First-principles data

crystal, symmetry, case, functional, remark, energy of substitution [eV]
Fe2TiO5, "C2/c, #15", "manganese atom occupying an iron lattice site, 1 in 8", r2SCAN+rVV10, doubtful: it includes the strain energy of another functional's geometry, -1.0
cubic TiS2, "Fd-3m, #227", "germanium atom occupying a titanium lattice site, 1 in 16", PBEsol, -, 3.7
ScRhPt2, "P4/mmm, #123", "tantalum atom occupying a scandium lattice site, 1 in 8", SOGGA, -, 0.1
ScMn4Al8, "C2/m, #12", "zinc atom occupying an aluminum lattice site (12-fold site), 1 in 16", MACE-MPA-0 (machine-learned potential), -, 0.5
Sr5Pt2Sn, "Fmmm, #69", "silver atom occupying a platinum lattice site, 1 in 8", PET-OMat-S (machine-learned potential), -, 1.3
BaCaPb, Pnma, "Sn substituting for Pb, 1 in 8", PET-OMat-S (machine-learned potential), -, -0.3
K2NaFeO3, "Cmme, #67", "bromine atom occupying an oxygen lattice site (next to 1 Fe), 1 in 12", PBEsol, -, 1.4
Ta5VSn2, P-4m2, "Mo substituting for V, 1 in 4", HSE06, doubtful: it includes the strain energy of another functional's geometry, -0.3
HfRh2Ga, "I4/mmm, #139", "platinum atom occupying a rhodium lattice site, 1 in 16", r²SCAN, -, 0.0
HfNiGa, "P-62m, #189", "lithium atom occupying a gallium lattice site, 1 in 9", r²SCAN, -, 1.7
TlSe-type InTe, -, "phosphorus atom occupying a tellurium lattice site, 1 in 16", r²SCAN, -, 1.3
Cd6STe5, "P3m1, #156", "silver atom occupying a cadmium lattice site (site 4 of 6), 1 in 18", r2SCAN+D3(BJ)-ATM, doubtful: it includes the strain energy of another functional's geometry, 1.5
CuMnVO4, "Cmcm, #63", "tin atom occupying a vanadium lattice site, 1 in 4", r²SCAN, not the ground state, 4.5
YCu2Al3, "P6/mmm, #191", "hafnium atom occupying an yttrium lattice site, 1 in 6", SG4, doubtful: it includes the strain energy of another functional's geometry, 1.4
UCrC2, "Pnma, #62", "boron atom occupying a carbon lattice site (6-fold site), 1 in 16", SOGGA, doubtful: it includes the strain energy of another functional's geometry, 0.8
LaHf2Pd9, "P4/mmm, #123", "vanadium atom occupying a hafnium lattice site, 1 in 4", r²SCAN, doubtful, 2.6